Computed values

When a Si atom (bonded to 4 O at 1.61 to 1.63 Å; bonded to the added O; 1.6 Å into the amorphous SiO2 from the interface) at an N dangling bond (backed by two Si) with O in place of the N (charge 0; 1.9 Å into the amorphous SiO2 from the interface) in a stack of nitrided SiO2 on Si(001) is calculated with PBEsol ΔSCF on HSE06 geometries (remark: atoms' shifts narrowly missed their lab check; one small model of the interface; the frozen core made Si's shifts 12% too large in test molecules; includes this model's interface dipole), the binding-energy shift of the Si 2p photoemission line from its mean position in the defect-free Si interior is 3.49 eV, the initial-state contribution to the Si 2p core-level shift relative to the mean line position inside the defect-free Si is 1.59 eV and the core-hole relaxation contribution to the Si 2p photoelectron binding-energy shift, with zero at the mean line inside the defect-free silicon is 1.90 eV.
When H at an interstitial site next to O at an interstitial site in Si (elemental silicon) (charge -1, atom: Si with 1 H at 1.63 Å, 1 O at 1.68 Å and 3 Si at 2.33 Å, 1.6 Å from the defect) is calculated with PBEsol ΔSCF on r²SCAN geometries (remark: such values missed their lab check; one k-point can split like atoms by about 0.3 eV; the frozen core may make Si's shifts 10 to 20% too large; it gave Si-H's shift the wrong sign), the Si 2p core-level shift (CLS) referenced to the ideal bulk crystal is -0.36 eV.